Simulation summary

According to PBEsol on HSE06 geometries, Te<sub>Si</sub>–Sn<sub>Si</sub> in c-silicon (charge +1, spin 1/2, about C3v symmetry, nucleus: Si with 4 Si at 2.35 to 2.36 Å, 5.74 Å from the atom with the most spin, mean of 3 alike) (remark: probably depends on the cell's size; the isotropic part lacks core polarization) has a ²⁹Si a<sub>iso</sub> of -19.1 MHz and an axial component b of the ²⁹Si hyperfine tensor (A∥ = a + 2b) of -0.23 MHz.
According to HSE06 ΔSCF on r2SCAN+rVV10 geometries, a C atom (in C6H14N; bonded to 3 H and C; one of 4 alike) of the adsorbed product of the step Ge-H* + SiH3(NiPr2) → Ge-NiPr2* + SiH4 on dimerized Ge(100) (2×1) with a monolayer of H, one on each dimer atom (0.78 nm⁻² coverage) (remark: not checked against measurements; the product may have lower forms) has a C 1s core-level shift with respect to C bound to 3 H and another C in gaseous SiH<sub>3</sub>(NiPr<sub>2</sub>) of -1.27 eV.
According to r2SCAN+rVV10, the etch step (*O)3Si(NH2) + HF(g) + H2O(g) → (*O)3SiF + H2O(g) + NH3(g) (HF replacing NH2, with H2O as the proton's relay) on (101) α-cristobalite SiO<sub>2</sub> bearing 4.9 NH<sub>2</sub> groups per nm² (computational cell spanning 1.63 nm² in the surface plane) (remark: the surface is metastable, as it has a lower form) has a ZPE correction to E<sub>a</sub> (adsorbed state → TS) of 0.01 eV, a zero-point energy correction to the TS energy with respect to the isolated reactants of 0.21 eV, a zero-point correction ΔE<sub>ZPE</sub> to the adsorption energy of the co-adsorbed reactant pair of 0.20 eV and a ZPE contribution to the overall reaction energy (reactants and products both separated) of 0.04 eV.
According to binary-encounter-Bethe (BEB) theory on G0W0 levels//ωB97X-D3(BJ), gaseous WOI (name: iodooxotungsten) (remark: not checked against measurements) has a total electron impact ionisation cross-section at 10 eV of 0.218 Å², a total electron impact ionisation cross-section at 12 eV of 1.24 Å², a total electron impact ionisation cross-section at 15 eV of 3.34 Å², a total electron impact ionisation cross-section at 20 eV of 6.30 Å², a total electron impact ionisation cross-section at 30 eV of 9.77 Å² and a total electron impact ionisation cross-section at 50 eV of 12.0 Å².
At the HSE06 on r2SCAN geometries level, GaP (F-43m) with C replacing 3.12% of the P atoms (7.7×10²⁰ cm⁻³) (regularly spaced neutral dopants, constrained to the pristine r2SCAN cell, no SO coupling) (remark: not checked against measurements) shows an energy of the VBM above the Fermi level for the undoped host at the same hole concentration, assuming rigid bands of 0.219 eV and a D(E<sub>F</sub>) for rigid bands of the pure host at matched hole density of 5.4e+21 per eV per cm³.
According to DD-PBE0 on HSE06 geometries, B<sub>Si</sub>–Al<sub>Si</sub> in sinoite (disilicon dinitride oxide) (charge -1, spin 1/2, about C1 symmetry, nucleus: Si with 1 O at 1.61 Å and 3 N at 1.74 Å, 4.0 Å from the atom with the most spin) (remark: the isotropic part lacks core polarization) has a ²⁹Si a<sub>iso</sub> of -5.05 MHz and an axial component b of the ²⁹Si hyperfine tensor (A∥ = a + 2b) of -0.92 MHz.
According to G0W0@ωB97X-D3(BJ)//ωB97X-D3(BJ), gaseous CHCl3 (name: trichloromethane) has a binding energy of occupied level 1, counted from the highest, with levels of like energy grouped of 11.6 eV, a binding energy of occupied level 2, counted from the highest, with levels of like energy grouped of 12.1 eV, a binding energy of occupied level 3, counted from the highest, with levels of like energy grouped of 13.0 eV, a binding energy of occupied level 4, counted from the highest, with levels of like energy grouped of 16.2 eV and a binding energy of occupied level 5, counted from the highest, with levels of like energy grouped of 17.3 eV.
According to CCSD(T)//ωB97X-D3(BJ), the gas-phase dissociative ionization e⁻ + GaMe2(tBu) → GaMe(tBu) + CH3⁺ + 2 e⁻ (remark: not checked against measurements) has a thermochemical threshold at 0 K of 13.02 eV.